Q: What does PET-OMat-S (machine-learned potential) give for strontium rhodium cobalt silicide (Sr2RhCoSi2) in P-4m2 (+3.6% biaxial strain in the (001) plane)?
A: The elastic strain energy is 13.77 meV per atom and the mean in-plane stress (negative in compression) is 3.448 GPa.

Q: What does PET-MAD-S 1.6 (machine-learned potential) give for potassium lithium zinc oxide (KLiZn3O4) in Cm (+1.5% biaxial strain in the (001) plane)?
A: The elastic strain energy is 2.221 meV per atom and the mean in-plane stress (negative in compression) is 1.904 GPa.